DFT results

## a-SiO2 with a surface fluorine concentration of 4.1 at./nm², etch step (*O)3SiF + ClF3(g) → (*O)2SiF2 + *OClF2 (ClF3 breaking the Si-O back bond), at the Si atom initially bonded to one F (1.56 Å) and three O (1.61, 1.62, 1.64 Å), 1.64 Å bond cleaved, 1.45 nm² surface cell
transition-state theory on RPBE//r²SCAN+rVV10 results
remark: r2SCAN+rVV10 missed its lab check on barriers; a lower path may exist; one patch of a glass that a learned potential made; one site of one small amorphous model; the surface is metastable, as it has a lower form
log10 of the rate of passage through the TS in s⁻¹ per free site from the gas-phase reactant at 1 Torr and 25 °C: -22.4
log10 of the rate of passage through the TS in s⁻¹ per free site from the gas-phase reactant at 1 Torr and 250 °C: -12.5
log10 of the rate of passage through the TS in s⁻¹ per free site from the gas-phase reactant at 1 Torr and 600 °C: -7.1

## H-covered Ge(111), reaction GeCl2(g) + H* → GeHCl2* (insertion in a surface bond) at a surface Ge atom, 1.25 nm² cell
transition-state theory on r²SCAN+rVV10 results
remark: not checked against measurements
log rate (base 10, s⁻¹ per free site) with the gas at 1 Torr as the initial state, at 300 °C: -3.6
log rate (base 10, s⁻¹ per free site) with the gas at 1 Torr as the initial state, at 400 °C: -2.8
log rate (base 10, s⁻¹ per free site) with the gas at 1 Torr as the initial state, at 500 °C: -2.3
log10 k (s⁻¹) for barrier crossing from the adsorbed state, 300 °C: 3.4
log10 k (s⁻¹) for barrier crossing from the adsorbed state, 400 °C: 4.7
log10 k (s⁻¹) for barrier crossing from the adsorbed state, 500 °C: 5.7

## Si(100)-(2×1):Br with one Br per dimer atom, etch step (*Si)2(*SiBr)SiBr + Cl2(g) → (*Si)2SiBrCl + *SiBrCl (Cl2 breaking the Si-Si dimer bond), lateral cell size: 1.18 nm²
transition-state theory on rev-vdW-DF2//r²SCAN+rVV10 results
remark: r2SCAN+rVV10 missed its lab check on barriers; a lower path may exist
log10 of the rate of passage through the TS in s⁻¹ per free site from the gas-phase reactant at 1 Torr and 25 °C: -7.9
log10 of the rate of passage through the TS in s⁻¹ per free site from the gas-phase reactant at 1 Torr and 250 °C: -3.5
log10 of the rate of passage through the TS in s⁻¹ per free site from the gas-phase reactant at 1 Torr and 600 °C: -0.9
log₁₀ of the surface reaction rate constant k (s⁻¹) from the adsorbed state at 25 °C: -1.5
log₁₀ of the surface reaction rate constant k (s⁻¹) from the adsorbed state at 250 °C: 4.2

## β-Si3N4(0001) surface with 6.0 NH2 and 6.0 NH groups per nm², etch step (*N)2Si(OH)2 + H3PO4(g) → (*N)Si(OH)2(OPO(OH)2)···*NH (H3PO4 adding across the Si-N back bond; once the site has reacted with 1 H2O; the site also has a dative bond to *NH2), in-plane supercell area: 1.50 nm2
transition-state theory on ωB97M-V//r²SCAN+rVV10 results
remark: r2SCAN+rVV10 missed its lab check on barriers; a higher saddle may lie on the way
lg(r/s⁻¹) per free surface site at 600 °C, starting from the gas at a pressure of 1 Torr: 4.4
log10 k (k in s⁻¹) at 25 °C, starting from the adsorbed state: -0.2
log10 k (k in s⁻¹) at 250 °C, starting from the adsorbed state: 5.7
log10 k (k in s⁻¹) at 600 °C, starting from the adsorbed state: 9.0